Calculated properties

We ran PBE0-D3(BJ)//ωB97X-D3(BJ) on the gas-phase dissociation C6H5I → Ph + I (parent molecule: iodobenzene) (remark: not checked against measurements) and found that its dissociation energy at 0 K is 2.85 eV.

We ran HSE06 on r²SCAN geometries on a Ga atom (neighbours O at 1.83, 1.85 and 1.91 Å; H at 1.62 Å; nearest metal Ga at 2.86 Å; 1.62 Å from the defect) at an O vacancy holding one H (charge 0; as H on metal; the missing O was bonded to 1 In and 3 Ga; nearest metals Ga at 1.7 Å, In at 2.2 Å, Ga at 2.3 Å, Ga at 2.4 Å and Ga at 3.0 Å) in amorphous In-Ga-Zn oxide (In:Ga:Zn = 1:3:2) (remark: not checked against measurements; a learned potential made the glass; this method's Ga and In couplings were 30 to 70% too small in two measured radicals; the isotropic part lacks core polarization; this form is never the stable one in HSE06) and found that its isotropic component of the ⁶⁹Ga hyperfine coupling tensor is 196 MHz, its gallium-69 principal hyperfine value of least magnitude is 178 MHz, its principal value of A(⁶⁹Ga) with the second-largest magnitude is 180 MHz and its principal value of A(⁶⁹Ga) with the largest magnitude is 229 MHz.

When MoO2Cl2 adsorbed on the bare (111) facet of Ir (associative (non-dissociative) adsorption at 0.98 nm⁻²) is calculated with r²SCAN+rVV10 (remark: partly dissociated, with a bond stretched by over 18%; at best metastable, as a reacted form is lower in r2SCAN+rVV10), the deformation energy of the surface is 0.27 eV, the adsorbate strain energy (distortion/interaction analysis) is 3.77 eV, the ΔE_int of the deformed adsorbate and slab is -6.37 eV, the Ec^nl contribution to E_ads is -0.73 eV, the zero-point energy change upon adsorption (ΔZPE) is 0.01 eV and the highest-frequency harmonic mode of the adsorbate is 994 1/cm.

We ran r²SCAN+rVV10 on wurtzite AlN alloyed with Nd at 16.7% of the cation sites (fully relaxed Al40Nd8N48 supercell, one special quasi-random structure) and found that its stiffened longitudinal acoustic velocity along c is 8.72 km s⁻¹.

When an F atom (bonded to 2 Ru of the surface) of reacted CF2 (split into CF (on Ru) and F (on Ru)) on Ru(0001) with a quarter monolayer of atomic oxygen adsorbed at hcp hollows in a (2×2) arrangement (at a coverage of 0.99/nm²) is calculated with PBEsol ΔSCF on r²SCAN+rVV10 geometries (remark: not checked against measurements; other products may be lower), the F 1s core-level shift (CLS) from F bound to C in gas-phase CF2 after conversion to the vacuum scale by adding the adsorbate-free surface's work function is -7.25 eV.

We ran CCSD(T)//ωB97X-D3(BJ) on the gas-phase dissociative ionization e⁻ + SnMeI2 → SnI2 + CH3⁺ + 2 e⁻ (remark: not checked against measurements) and found that its thermochemical threshold at 0 K is 10.88 eV.

When an O vacancy holding one H (charge 0; as H on metal; the missing O was bonded to 3 Ga; nearest metals Ga at 2.2 Å, Ga at 2.4 Å, Ga at 2.6 Å, Ga at 3.1 Å and Ga at 3.3 Å) in amorphous Ga2O3 is calculated with HSE06 on r²SCAN geometries (remark: not checked against measurements; a learned potential made the glass; this form is never the stable one in HSE06), the In, Ga and H hyperfine-induced ESR width (SD of the full spectrum about its centre) is 184.5 mT, the rms EPR linewidth ΔB_rms (whole pattern, In, Ga and H hyperfine structure, top-contributing nucleus left out) is 2.3 mT and the spin participation ratio (as a fraction of a cell of about 180 atoms) is 0.014.

When gaseous MoCl2(OiPr)3 is calculated with PBE0-D3(BJ), the shortest Mo-Cl bond length (center to ligand) is 2.328 Å, the longest center-to-ligand Mo-Cl distance is 2.404 Å, the shortest Mo-O bond length (center to ligand) is 1.819 Å, the longest center-to-ligand Mo-O distance is 1.843 Å, the q_IAO of the central Mo is 1.58 e and the Bader charge of the central Mo atom is 2.44 e.

When the Nb-vacancy pair (Nb_Hf–V_O) in monoclinic hafnium oxide [P21/c, No. 14] (O site, CN = 4 (Hf), d_avg = 2.20 Å, M = 2 μB (q = -1), 1 μB (q = -2)) is calculated with DD-r²SCAN (remark: the host also self-traps holes; such values missed their lab check), the vertical luminescence energy for valence-band hole capture, initial defect charge -2 is 5.10 eV.

We ran HSE06 ΔSCF on a Si atom (bonded to 3 O at 1.58 to 1.74 Å and 1 N at 1.69 Å; 1.8 Å from the defect's centre; 1.6 Å into the amorphous Si4O5N2 from the interface) at an N vacancy (charge +1; 3.0 Å into the amorphous Si4O5N2 from the interface) in a stack of Si4O5N2/Si(001) interface (remark: atoms' shifts narrowly missed their lab check; one small model of the interface; atoms move off their sites; the frozen core made Si's shifts 12% too large in test molecules) and found that its Si 2p core-level shift relative to the same atom in the defect-free structure is 1.57 eV.

We ran optB86b-vdW on r²SCAN geometries on Co in solid solution in Mo2N (dimolybdenum nitride) [I41/amd, No. 141] (element-rich limits at μi = μi(pure element) or where a vacancy formation energy reaches zero, other compounds neglected) (remark: not checked against measurements; the host's order may not be its lowest; the perfect host can distort, which makes this less sure; a lower, rearranged form of the interstitial may be missing; this route is in doubt) and found that its activation energy for interstitial diffusion at equilibrium under Mo-rich conditions, referenced to the most stable site is 3.92 eV and its activation energy for interstitial diffusion at equilibrium under N-rich conditions, referenced to the most stable site is 4.17 eV.

When N2H4 adsorbed on the Mo(110) surface is calculated with detailed balance with unit sticking on RPBE//rev-vdW-DF2 (remark: the same calculation in rev-vdW-DF2 missed its lab check on binding energies), the log10 of the desorption rate constant in s⁻¹ at 200 °C is 8.2, the log10 of the desorption rate constant in s⁻¹ at 300 °C is 9.7 and the log10 of the desorption rate constant in s⁻¹ at 400 °C is 10.7.

When the ligand transfer O* + NbCl5 → O-NbCl4* + Cl*, which hands Cl to a top Mo atom (originally bonded to 6 O) on bare α-MoO3(010) (1.29 nm² cell) is calculated with HSE06-D3(BJ)//r²SCAN+rVV10 (remark: not checked against measurements; no saddle was found; the slab may be too thin), the energy barrier from the adsorbed state is 1.12 eV and the overall barrier height, max(Ej − Ei) for state j after state i is 1.12 eV.

We ran ωB97X-D3(BJ) on the SiCl2(OH)(CH2CH2CH3)···SiCl(OSiH3)3 product complex formed from SiCl3(CH2CH2CH3) and Si(OH)(OSiH3)3 in the gas phase (singlet; second reactant: a molecular model of a lone silanol; surface modeled: silica) and found that its Si-Cl internuclear distance for the bond formed in going from reactants to products is 2.04 Å and its Si-Cl MBO (bond formed on reaction) is 1.15.

We ran r2SCAN meta-GGA on an O vacancy holding one H (charge 0; as H on metal; the missing O was bonded to 2 In, 1 Ga and 1 Zn; nearest metals In at 1.7 Å, Zn at 1.9 Å, Ga at 2.5 Å, In at 2.7 Å and Zn at 3.9 Å) in In-Ga-Zn oxide (amorphous, 1:2:1 metal atomic ratio) (remark: not checked against measurements; a learned potential made the glass; this form is never the stable one in HSE06) and found that its In, Ga and H hyperfine-induced ESR width (SD of the full spectrum about its centre) is 303.3 mT, its rms EPR linewidth ΔB_rms (whole pattern, In, Ga and H hyperfine structure, top-contributing nucleus left out) is 23.7 mT and its spin participation ratio (as a fraction of a cell of about 170 atoms) is 0.056.

When gaseous CF2Cl2 (name: dichlorodifluoromethane) is calculated with ωB97M-V//ωB97X-D3(BJ) (remark: not checked against measurements), the adiabatic electron affinity EA_ad (pronounced bond stretching in the anion) is 0.62 eV and the vertical detachment energy of the anion (strongly elongated geometry) is 3.05 eV.

When the surface reaction AlHCl2_ads → AlHCl_ads + Cl_ads on single-crystal Rh(111) is calculated with rev-vdW-DF2 (remark: this method puts whole depositions too far uphill; a bond is so stretched that an adsorbate may be little more than its pieces), the reaction energy relative to isolated adsorbed species, without coadsorbate interactions is -0.18 eV.

We ran HSE06 hybrid DFT on oxygen interstitial defect in a-In-Ga-O, In/Ga = 1/1 (site whose relaxed q = 0 state is a peroxy group, bonds in Å: first O to Ga 1.90 and In 2.43, second O to In 2.12 and 2.14) (remark: a learned potential made the glass; not checked against measurements, and a related check on crystals missed; the RPA puts such levels lower in energy; one site in one model) and found that its (2-/0) transition level below the conduction band is 0.73 eV.

When Cd on Si's site in diamond cubic Si [Fd-3m] (charge -1, spin 1/2, about Cs symmetry, nucleus: Si with 3 Si at 2.32 to 2.33 Å and 1 Cd at 2.61 Å, with the most spin) is calculated with DD-PBE0 on HSE06 geometries (remark: sensitive to the k-mesh; the isotropic part lacks core polarization), the A_iso(²⁹Si) is -95.9 MHz and the axial component b of the ²⁹Si hyperfine tensor (A∥ = a + 2b) is -38.5 MHz.

We ran detailed balance with unit sticking on RPBE//rev-vdW-DF2 on CH3NH2* on Al/Ir-terminated IrAl(110) (remark: the same calculation in rev-vdW-DF2 missed its lab check on binding energies) and found that its log10 of the desorption rate constant in s⁻¹ at 200 °C is 12.5, its log10 of the desorption rate constant in s⁻¹ at 300 °C is 13.2 and its log10 of the desorption rate constant in s⁻¹ at 400 °C is 13.7.

We ran ωB97X-D3(BJ) on gaseous InMe(NCO) (name: (isocyanato)(methyl)indium) and found that its stockholder (Hirshfeld) charge on In is 0.53 e, its Hirshfeld charge on the CH₃ ligand is -0.11 e, its Hirshfeld charge on the isocyanato ligand is -0.42 e, its Hirshfeld spin on In is 0.66, its methyl Hirshfeld spin population is 0.26 and its Hirshfeld spin population on the isocyanato ligand is 0.09.

We ran HSE06-D3(BJ)//r²SCAN+rVV10 with a ωB97M-V cluster correction on the etch step (*O)SiF3 + CHF3(g) → *OCHF2 + SiF4(g) (CHF3 breaking the last Si-O back bond; once the site has reacted with 2 HF) on hydroxylated (101) face of α-cristobalite (SiO2) bearing 4.9 Q³ silanols per nm² (1.63 nm² surface cell) (remark: r2SCAN+rVV10 missed its lab check on barriers) and found that its activation energy Ea with respect to the adsorbed reactant state is 2.61 eV, its energy of the transition state with respect to the infinitely separated reactants is 2.33 eV, its reverse activation barrier with respect to the adsorbed final state is 2.71 eV and its overall reaction barrier, taken as the greatest climb from any state to a later one on the energy profile including desorption is 2.61 eV.

We ran r²SCAN+rVV10 on cubic zinc-blende ZnO with 58.3% of the cations substituted by Mg (fully relaxed Mg28Zn20O48 supercell, one special quasi-random structure) (remark: the same calculation in HSE06 missed its lab check) and found that its calculated Eg (counting any defect levels) is 2.6 eV.

We ran LAK on r²SCAN geometries on an O vacancy holding one H (charge 0; as H on metal; the missing O was bonded to 1 In, 1 Ga and 2 Zn; nearest metals Zn at 1.7 Å, In at 2.1 Å, Ga at 2.3 Å, Zn at 2.4 Å and In at 3.4 Å) in amorphous InGaZnO4 (cooled at 270 K/ps) (remark: not checked against measurements; a learned potential made the glass; it may ionize in a larger cell; this form is never the stable one in HSE06) and found that its In, Ga and H hyperfine-induced ESR width (SD of the full spectrum about its centre) is 189.5 mT, its rms EPR linewidth ΔB_rms (whole pattern, In, Ga and H hyperfine structure, top-contributing nucleus left out) is 62.3 mT and its spin participation ratio (as a fraction of a cell of about 170 atoms) is 0.053.

When splitting of chemisorbed AlBr2Cl into adsorbed AlBr2 and a chlorine adatom on Al-terminated Al3Ti(110) is calculated with harmonic transition-state theory on rev-vdW-DF2 (remark: this method missed its lab check on barriers), the log10 of the rate constant of the forward reaction in s⁻¹ at 200 °C is 10.8, the log10 of the rate constant of the forward reaction in s⁻¹ at 300 °C is 11.1, the log10 of the rate constant of the forward reaction in s⁻¹ at 400 °C is 11.4, the log10 of the backward rate constant in site⁻¹ s⁻¹ at 300 °C and unit coverages is 11.9 and the log₁₀ of the surface reaction probability per collision from the gas phase at 300 °C is 0.0.

When gaseous Al(CH3CH(CH2)CH3)Br2 (partial pressure 10 Pa in 100 Pa of N2) is calculated with unimolecular rate theory on CCSD(T)//PBE0-D3(BJ) (remark: the same calculation in ωB97M-V missed its lab check on main-group rates), the lg(k/s⁻¹) at 100 °C, total for one-step unimolecular decomposition is -5.0, the lg(k/s⁻¹) at 200 °C, total for one-step unimolecular decomposition is -1.3, the lg(k/s⁻¹) at 300 °C, total for one-step unimolecular decomposition is 1.1, the lg(k/s⁻¹) at 400 °C, total for one-step unimolecular decomposition is 2.8 and the T_dec (total one-step unimolecular decomposition rate = 0.01 s⁻¹) is 180 °C.

When the reaction CoCp2 → C10H9Co* + H* (by C-H scission; CoCp2 = bis(cyclopentadienyl)cobalt) at a full inhibitor layer of aniline (bound by aniline → C6H6N* + ½ H2; 2.0 per nm²) on bare Co(0001) surface (1.47 nm² supercell) is calculated with rev-vdW-DF2//r²SCAN+rVV10 (remark: not checked against measurements; an unconfirmed saddle; its electronic state is in doubt; the inhibitors move aside, over an unknown barrier), the reaction barrier from the adsorbed state is 0.94 eV.

We ran a collision-limit estimate on CCSD(T)//PBE0-D3(BJ) on the gas-phase reaction SnCl3(OMe) → SnCl2(OMe) + Cl (remark: not checked against measurements) and found that its upper-limit estimate of log10(k∞ / s⁻¹) at T = 200 °C is -21.3, its upper-limit estimate of log10(k∞ / s⁻¹) at T = 300 °C is -14.6 and its upper-limit estimate of log10(k∞ / s⁻¹) at T = 400 °C is -9.9.

We ran ωB97X-D3(BJ) on gaseous BCl3 (name: boron trichloride) and found that its harmonic vibrational frequency of mode 1 of 6 (ascending order) is 255 1/cm, its harmonic vibrational frequency of mode 2 of 6 (ascending order) is 255 1/cm, its harmonic vibrational frequency of mode 3 of 6 (ascending order) is 462 1/cm, its harmonic vibrational frequency of mode 4 of 6 (ascending order) is 481 1/cm, its harmonic vibrational frequency of mode 5 of 6 (ascending order) is 988 1/cm and its harmonic vibrational frequency of mode 6 of 6 (ascending order) is 988 1/cm.

We ran r2SCAN meta-GGA on a Ga atom (bonded to 4 O; 3.99 Å from the defect) at an O vacancy (charge +2; the missing O was bonded to 1 Ga and 3 Zn; nearest metals Ga at 2.1 Å, Zn at 2.4 Å, Zn at 2.4 Å, Zn at 2.6 Å and Zn at 2.9 Å) in In-Ga-Zn oxide (amorphous, 1:3:6 metal atomic ratio) (remark: such values missed their lab check; a learned potential made the glass; includes a lasting rearrangement of the glass) and found that its C_Q(⁷¹Ga) is 21.9 MHz and its quadrupole asymmetry parameter η is 0.20.

We ran r²SCAN ΔSCF on an In atom (neighbours O at 2.08, 2.16, 2.18, 2.18 and 2.28 Å; H at 1.94 Å; nearest metal Ga at 3.09 Å; 1.94 Å from the defect) at an O vacancy holding one H (charge -1; as H on metal; the missing O was bonded to 3 In and 1 Ga; nearest metals Ga at 2.0 Å, In at 2.3 Å, In at 2.3 Å, In at 2.8 Å and Zn at 3.5 Å) in amorphous In-Ga-Zn oxide (In:Ga:Zn = 3:2:1) (remark: not checked against measurements; a learned potential made the glass; it may ionize in a larger cell; metals trap two of the electrons, and in HSE06 such forms are almost never as stable as charge +1; includes a lasting rearrangement of the glass; without the cell's charged background, about 0.2 eV higher per unit of positive charge) and found that its In 3d core-level shift (CLS) from the mean In binding energy in the pristine film is -0.19 eV.

We ran DFT (PBEsol) on Al solute atom at the Σ3 (111) symmetric tilt grain boundary about [1-10] in fcc Cu (one segregated atom for every 0.66 nm² of boundary) (remark: the same calculation in r2SCAN missed its lab check) and found that its min E_seg vs. substitutional solute in bulk Cu (E_seg < 0: segregation favored) is 0.00 eV.